Computed values

Formula & Symmetry & System & Method & Average DOS within approximately ±0.4 eV of the Fermi level [states/eV per atom] & Strain energy [meV atom⁻¹] & Uniaxial stress σ (positive in tension) [GPa] \\
\hline
Nb4WCr3N4 & Amm2 & +1% uniaxial strain along [100], other dimensions held & DFT (PBEsol) & 0.385 & 2.007 & 5.597 \\